Calculated properties

Compound; Symmetry; System; Theory; Result
AlBN2; -; sheet; HSE; ionization energy 6.14 eV
Mo3ReTe8; Pmm2, #25; point defect Mo_Te^0 (site 4 of 4), 24-site supercell; r2SCAN+rVV10; density of states within about 0.4 eV of the Fermi level 0.415 states/eV per atom